formula, space group, system, method, remark, result
corundum-type gallium(III) oxide, -, Si replacing O (Si_O), DD-RSH-CAM, this charge state isn't settled, "Si–O nearest-neighbour bond length for charge 0 1.77 Å; Si displacement from the ideal lattice site, charge state 0 0.90 Å; Si–Ga nearest-neighbour bond length for charge -2 2.18 Å; Si displacement from the ideal lattice site, charge state -2 0.04 Å"
cubic scandia, -, "Si replacing Sc (Si_Sc), substitutional on Wyckoff letter d (multiplicity 24), surrounded by 6 oxygen atoms averaging 2.12 Å away", hybrid DFT (HSE06), -, "Si–O nearest-neighbour bond length for charge +1 1.69 Å; Si displacement from the ideal lattice site, charge state +1 0.28 Å; Si–O nearest-neighbour bond length for charge -1 1.67 Å; Si displacement from the ideal lattice site, charge state -1 1.28 Å"
ordered PbZr0.5Ti0.5O3, "R3m, No. 160", "Si replacing O (Si_O), Wyckoff 9b, coordination shell 1 × Ti and 1 × Zr, mean distance 2.05 Å", DFT (r2SCAN), -, "Si–O nearest-neighbour bond length for charge +4 1.68 Å; Si displacement from the ideal lattice site, charge state +4 1.96 Å; Si–O nearest-neighbour bond length for charge +2 1.68 Å; Si displacement from the ideal lattice site, charge state +2 1.33 Å; Si–Ti nearest-neighbour bond length for charge -2 2.34 Å; Si displacement from the ideal lattice site, charge state -2 0.35 Å"
tetragonal PTO, -, "Si replacing O (Si_O), 1b site, CN = 1 (Ti), d_avg = 1.76 Å", hybrid DFT (HSE06), this charge state isn't settled, "Si–O nearest-neighbour bond length for charge +6 1.68 Å; Si displacement from the ideal lattice site, charge state +6 3.56 Å; Si–Ti nearest-neighbour bond length for charge -2 2.31 Å; Si displacement from the ideal lattice site, charge state -2 0.16 Å"
zinc orthostannate, "P4122, No. 91", "Si replacing Zn (Si_Zn), 4c site, 4-fold coordinated by oxygen, average site–O distance 1.99 Å", DD-RSH-CAM, -, "Si–O nearest-neighbour bond length for charge +2 1.65 Å; Si displacement from the ideal lattice site, charge state +2 0.03 Å"
ordered Hf0.5Zr0.5O2, "P21, No. 4", "Si replacing O (Si_O), ordered alloy, Wyckoff position 2a, neighbors: 2 Zr + 1 Hf + 1 O, mean distance 2.21 Å", DD-RSH-CAM, -, "Si–O nearest-neighbour bond length for charge +6 1.74 Å; Si displacement from the ideal lattice site, charge state +6 2.33 Å; Si–O nearest-neighbour bond length for charge +2 1.70 Å; Si displacement from the ideal lattice site, charge state +2 1.17 Å; Si–O nearest-neighbour bond length for charge +1 1.78 Å; Si displacement from the ideal lattice site, charge state +1 1.10 Å"
wurtzite zinc oxide, -, Si replacing O (Si_O), DD-RSH-CAM, -, "Si–O nearest-neighbour bond length for charge +4 1.64 Å; Si displacement from the ideal lattice site, charge state +4 2.17 Å; Si–O nearest-neighbour bond length for charge +2 1.66 Å; Si displacement from the ideal lattice site, charge state +2 2.58 Å"
monoclinic hafnia, "P21/c, No. 14", interstitial Si (Si_i), DD-RSH-CAM, -, Si–O nearest-neighbour bond length for charge +4 1.68 Å; Si–O nearest-neighbour bond length for charge +2 1.65 Å; Si–O nearest-neighbour bond length for charge 0 1.77 Å